Computed values

Q: What does rev-vdW-DF2 give for the SiH₃SiH₂SiH₂ adsorbate on the CoSi(100) slab with mixed Co–Si termination and a pre-existing Cl adlayer of 8.5 atoms/nm² (1.17 nm² surface supercell) (remark: the surface itself rearranges; the layer rearranges into a higher form than its reference, and a lower one may exist)?
A: The shortest adsorbate-surface Si-Si bond length is 2.32 Å, the shortest interfacial Si–Co bond, adsorbate Si to surface Co is 2.44 Å, the shortest interfacial H–Co bond, adsorbate H to surface Co is 1.61 Å, the longest Si-H bond length in the adsorbate is 1.65 Å and the longest Si-Si bond length in the adsorbate is 2.36 Å.